DFT (r2SCAN) predicts that tetragonal calcium tungstate has a mass density of 6.14 g cm⁻³, a ΔE vs. competing phases of -135 meV/atom and a cohesive energy of the solid of 6.44 eV atom⁻¹. Experiment gives it a density of 6.06 g/cm³ (scheelite, 298 K).
DFT-PBE predicts that GaRhY [Pnma] has a mass density of 7.55 g cm⁻³, a ΔE vs. competing phases of -64 meV/atom, a cohesive energy of the solid of 5.06 eV atom⁻¹ and a D(E$_F$) of 0.62 per eV per atom.
DFT (r2SCAN) predicts that LaAsTe [P2$_1$/m] (NM calculation) has a mass density of 6.46 g cm⁻³, a cohesive energy of the solid of 4.49 eV atom⁻¹ and a D(E$_F$) of 0.155 per eV per atom.
DFT-PBE gives ScZrTe6 [Pm] a mass density of 5.96 g cm⁻³, a ΔE vs. competing phases of 63 meV/atom, a cohesive energy of the solid of 3.80 eV atom⁻¹ and a D(E$_F$) of 0.34 per eV per atom.
r²SCAN+rVV10 gives ThAlSiN [P4/nmm] a mass density of 6.65 g cm⁻³, a cohesive energy of the solid of 5.99 eV atom⁻¹ and a D(E$_F$) of 0.079 per eV per atom.
r²SCAN+rVV10 gives KBrCl$_2$ [Pnma] a mass density of 2.85 g cm⁻³, a ΔE vs. competing phases of -56 meV/atom and a cohesive energy of the solid of 2.53 eV atom⁻¹.
DFT (r2SCAN) predicts that RaCuSi [P213] has a mass density of 6.92 g cm⁻³, a cohesive energy of the solid of 3.57 eV atom⁻¹ and a D(E$_F$) of 0.345 per eV per atom.
r²SCAN+D4 gives LaBiO3 [P4/nmm] a mass density of 7.73 g cm⁻³ and a ΔE vs. competing phases of 54 meV/atom.
r²SCAN+rVV10 gives AlZn$_2$CsS$_4$ [Ima2] (NM calculation) a mass density of 3.13 g cm⁻³ and a cohesive energy of the solid of 3.71 eV atom⁻¹.
r²SCAN+rVV10 predicts that AlGaMgTe$_4$ [I-4] has a mass density of 4.71 g cm⁻³ and a cohesive energy of the solid of 3.27 eV atom⁻¹.
DFT (r2SCAN) predicts that WBa$_3$N$_4$ [Pbca] has a mass density of 6.24 g cm⁻³, a ΔE vs. competing phases of -193 meV/atom and a cohesive energy of the solid of 5.29 eV atom⁻¹.
DFT (r2SCAN) gives Ti$_5$Si$_2$C$_4$ [P-3m1] (NM calculation) a mass density of 4.50 g cm⁻³, a cohesive energy of the solid of 6.49 eV atom⁻¹ and a D(E$_F$) of 0.211 per eV per atom.